Simulation summary

formula & space group & system & method & remark & result \\
\hline
Pt$_{2}$Al$_{3}$ & P$\bar{3}$m1 & - & r²SCAN + defect scattering theory & not checked against measurements; this defect holds the excess only below a site fraction of about 4e-10 at 400 °C & residual resistivity per at.% excess Al (dilute limit, Al interstitials as the compensating defect) 11.6 μΩ cm \\
Al$_{3}$V & I4/mmm & D0₂₂ phase & PBEsol + defect scattering theory & not checked against measurements; only the initial slope, as a whole at.% may add far less & vacancy resistivity per at.% of Al in excess of stoichiometry, dilute limit, for vacant V sites 143 μΩ cm \\